Simulation summary

## clean (110) facet of W, reaction HfCl4 → HfCl3* + Cl* at a full inhibitor layer of phenol (bound by phenol → C6H5O* + ½ H2; 2.7 per nm²), 1.48 nm² supercell, gas pressure 10 Pa
transition-state theory on rev-vdW-DF2//r2SCAN+rVV10 results
remark: not checked against measurements; the product can fall back, so it assumes a further step that takes 1 s; with estimated vibrations
lg(r$_{net}$ / s⁻¹) per site, competing pathways excluded, T = 150 °C: -1.3
lg(r$_{net}$ / s⁻¹) per site, competing pathways excluded, T = 250 °C: -3.8
lg(r$_{net}$ / s⁻¹) per site, competing pathways excluded, T = 350 °C: -5.4

## a-HfO$_2$ (6.7 OH/nm²), reaction O-H* + HfCl4 → O-HfCl3* + HCl at a full inhibitor layer of benzoic acid (bound by PhCOOH + OH* → C7H5O2* + H2O; 5.0 per nm²), less one molecule per cell,, 1.19 nm² supercell, gas pressure 10 Pa
transition-state theory on r2SCAN+rVV10 results
remark: not checked against measurements; a higher saddle may lie on the way; a surface atom is drawn up, over an unknown barrier; an unconfirmed saddle; one patch of a glass that a learned potential made; the inhibitors move aside, over an unknown barrier; with estimated vibrations
lg(r$_{net}$ / s⁻¹) per site, competing pathways excluded, T = 150 °C: -2.9
lg(r$_{net}$ / s⁻¹) per site, competing pathways excluded, T = 250 °C: -2.4
lg(r$_{net}$ / s⁻¹) per site, competing pathways excluded, T = 350 °C: -2.1

## clean TiN(100), reaction Ru(EtCp)2 → C14H17Ru* + H* (by C-H scission, on the surface's metal atoms; Ru(EtCp)2 = bis(ethylcyclopentadienyl)ruthenium) at a full inhibitor layer of butylsilane (bound by SiH3(nBu) → SiC4H11* + ½ H2; 5.6 per nm²), 1.78 nm² supercell, gas pressure 10 Pa
transition-state theory on optB88-vdW//r2SCAN+rVV10 results
remark: not checked against measurements; a structure isn't fully relaxed; from a constrained structure, not a true saddle; the final products' energy is unknown; the inhibitors move aside, over an unknown barrier; with estimated vibrations
lg(r$_{net}$ / s⁻¹) per site, competing pathways excluded, T = 150 °C: -74.5
lg(r$_{net}$ / s⁻¹) per site, competing pathways excluded, T = 250 °C: -60.4
lg(r$_{net}$ / s⁻¹) per site, competing pathways excluded, T = 350 °C: -50.9

## methylated amorphous SiO2 (a model of SiOCH), with 2.8 Si-CH3 and 1.4 OH per nm², reaction O-H* + Co(iPr-amd)2 → O-Co(iPr-amd)* + HiPr-amd (Co(iPr-amd)2 = bis(N,N'-diisopropylacetamidinato)cobalt) at a full inhibitor layer of (dimethylamino)trimethylsilane (bound by SiMe3(NMe2) + H* → SiC3H9* + C2H7N; 0.7 per nm²), 1.45 nm² cell, gas at 10 Pa
transition-state theory on ωB97M-V//r2SCAN+rVV10 results
remark: not checked against measurements; from a constrained structure, not a true saddle; its electronic state is in doubt; one patch of a glass that a learned potential made; the slab may have a lower form; with estimated vibrations
lg(r$_{net}$ / s⁻¹) per site, competing pathways excluded, T = 150 °C: -1.6
lg(r$_{net}$ / s⁻¹) per site, competing pathways excluded, T = 250 °C: -1.0
lg(r$_{net}$ / s⁻¹) per site, competing pathways excluded, T = 350 °C: -0.9

## clean (111) facet of Cu, reaction [C4H9S]* + Si(OH)(OtBu)3 → OH* + [C4H9S]Si(OtBu)3 (Si(OH)(OtBu)3 = tris(tert-butoxy)(hydroxy)silane) at a full inhibitor layer of butanethiol (bound by BuSH → C4H9S* + ½ H2; 6.1 per nm²), 1.48 nm² supercell, gas pressure 10 Pa
transition-state theory on r2SCAN+rVV10 results
remark: not checked against measurements; a surface atom is drawn up, over an unknown barrier; an inhibitor lifts off the surface, over an unknown barrier; from a constrained structure, not a true saddle; the final products' energy is unknown; with estimated vibrations
lg(r$_{net}$ / s⁻¹) per site, competing pathways excluded, T = 150 °C: -55.9
lg(r$_{net}$ / s⁻¹) per site, competing pathways excluded, T = 250 °C: -45.6
lg(r$_{net}$ / s⁻¹) per site, competing pathways excluded, T = 350 °C: -38.5